hexagonal Zr5CuPb3 (space group P63/mcm), (11-22) face; DFT (r2SCAN); specific surface energy 1.5 J/m2
pyrochlore lutetium stannate; r2SCANh; theoretical Eg^dir 4.38 eV; theoretical band gap including spin-orbit coupling 4.36 eV; crystal density 8.56 g/cm3; energy relative to competing phases -22 meV/atom
tetragonal Ti4In2C (space group I41/amd); DFT (r2SCAN); crystal density 6.29 g/cm3; energy relative to competing phases 29 meV/atom; cohesive energy per atom 4.97 eV per atom; total DOS at the Fermi energy 0.41 per eV per atom
hexagonal SrCa2In6O12 (space group P-6); hybrid DFT (HSE06); theoretical band gap 3.5 eV
hexagonal beta-copper(I) thiocyanate, sulfur-site germanium; the study of a defect (r2SCAN, against HSE06's band edges); defect formation enthalpy at mid-gap EF under the growth conditions most favourable to the defect 3.17 eV
monoclinic Y2BC (space group C2/m); vdW-DF3-opt2; mean atomic volume 18 A^3/atom
monoclinic Sr2Sc2O5 (space group C2/m), scandium-site magnesium; the study of a defect (r2SCAN, along one configuration coordinate); Huang-Rhys factor of the defect 42.7; RT width of the acceptor PL band 0.832 eV
tetragonal platinum(II) sulfide (space group P42/m), neutral vacancy on the sulfur sublattice; hybrid DFT (HSE06); change in net magnetic moment per vacancy 0.00 μ_B